First-principles data

Within LAK, Ag replacing Ru (Ag(Ru)) (site 1 of 2) in ordered W0.5Mo0.5Ru3 [P-6m2] (8.33% Ag substitution) is found to have a density of states within about 0.4 eV of the Fermi level of 0.767 states/eV per atom.
Within HSEsol, the ordered In0.2Ga0.8As0.8Sb0.2 (11-20) surface [R3m] (6.2 Å thick layer) is found to have an ionization energy of 5.3 eV.